Simulation summary

At the r2SCAN level, H-covered bcc Mo(100) (8.2 H/nm², random deposition followed by annealing) (averaged over 2 configurations, surface cell area 159 Å²) (remark: the bare face reconstructs in this cell) shows a mean Mo-H bond length between added atoms and the substrate of 1.90 Å.

According to LAK on r2SCAN geometries, a Ga atom (bonded to 4 O; 3.85 Å from the defect) at an O vacancy (charge 0; the missing O was bonded to 1 Ga and 2 Zn; nearest metals Zn at 1.4 Å, Ga at 1.5 Å, Zn at 2.2 Å, Ga at 3.2 Å and Ga at 3.5 Å) in amorphous oxide of Ga and Zn in the atomic ratio 1:2 (remark: such values missed their lab check; a learned potential made the glass) has a quadrupole coupling C_Q of ⁷¹Ga of 21.4 MHz.

According to r2SCAN, V_Ge near the SiO2/Si0.75Ge0.25(001) interface with Si0.75Ge0.25 coherently strained to Si (2.1 Å deep in Si0.75Ge0.25 from interface 1, site coordinated by 1 Ge and 3 Si) (remark: one site in one model; shallow levels aren't counted; the defect moves or rebonds away from this site; includes a wider rearrangement of the stack; a lower state of another sort isn't counted) has a stable charge with the Fermi level at the VBM of Si0.75Ge0.25 of 0.00 e and a stable charge with the Fermi level at the CBM of Si0.75Ge0.25 of -2 e.

At the harmonic transition-state theory on RPBE//rev-vdW-DF2 level, PH2(ads) → PH(ads) + H(ads) on Al-terminated θ-phase CuAl2(001) shows a log10 of the forward rate constant in s⁻¹ (200 °C) of 7.9, a log10 of the forward rate constant in s⁻¹ (300 °C) of 8.7, a log10 of the forward rate constant in s⁻¹ (400 °C) of 9.3 and a log10 of the backward rate constant in s⁻¹ (300 °C, per site at unit coverages) of 4.9.

At the RPBE level, the Σ3 (111)[1-10] symmetric tilt CSL boundary in CsCl-type IrAl with Ir substituted by P (solute coverage of one atom per 0.62 nm²) (remark: not checked against measurements) shows a segregation energy from a substitutional site in bulk IrAl (negative if bound) (most stable site) of -1.68 eV.

At the r2SCAN-D4//ωB97X-D3(BJ) level, the EI fragmentation LaCl2(SH) + e⁻ → [SH]⁺ + LaCl2 + 2e⁻ (gas phase) (remark: not checked against measurements) shows a thermochemical threshold energy at 0 K of 14.27 eV.

According to r2SCAN on r2SCAN+rVV10 geometries, a C atom (bonded to 3 H and B; one of 3 alike) of intact adsorbed BMe3 on clean Si(100)-p(2×2) surface with asymmetric dimers (surface coverage 0.85 nm⁻²) (remark: at best metastable, as a reacted form is lower) has a Bader charge of C (ground state) of -0.59 e, a Bader charge of C (with the core hole, counting its charge) of -1.31 e, an adsorbate's gain of Bader electrons with the core hole (which overstates the charge transfer) of 0.28 and a range of the initial-state C 1s shifts over the like atoms (highest less lowest) of 0.29 eV.

At the PBE0-D3(BJ)//ωB97X-D3(BJ) level, the gas-phase dissociative ionization e⁻ + ZnEt(nBu) → ZnEt + nBu⁺ (rearranged) + 2 e⁻ (remark: not checked against measurements) shows a thermochemical threshold energy at 0 K of 9.76 eV.